First-principles data

lateral C diffusion within the coincidence-lattice interface of Rh(111) on N-terminated TiN(111), lattices matched 16:13 by surface cells, in-plane rotation 13.9°, TiN lattice strained to fit by -0.4% and -0.4% by r2SCAN (remark: this method missed its lab check; an idealized interface) -> ΔE_sub of C relative to the most stable C state there 0.04 eV, relative energy of interstitial C, referenced to the most stable C state there 0.00 eV
C diffusion along the Σ3 (111)[1-10] symmetric tilt grain boundary in fcc Rh by PBEsol (remark: the same calculation in r2SCAN missed its lab check) -> ΔE_sub of C relative to the most stable C state there 1.45 eV, relative energy of interstitial C, referenced to the most stable C state there 0.00 eV
C diffusion along the coincidence interface of Rh(111) with β-Si3N4(0001), matched at 25:3 surface cells, rotated by 30°, Si3N4 strained by 2% and 2% by PBEsol (remark: the same calculation in r2SCAN missed its lab check; an idealized interface) -> ΔE_sub of C relative to the most stable C state there 0.47 eV, relative energy of interstitial C, referenced to the most stable C state there 0.00 eV
C diffusion along the Σ5(310)[001] symmetric tilt GB in bcc Mo by PBEsol (remark: the same calculation in r2SCAN missed its lab check) -> ΔE_sub of C relative to the most stable C state there 2.38 eV, relative energy of interstitial C, referenced to the most stable C state there 0.00 eV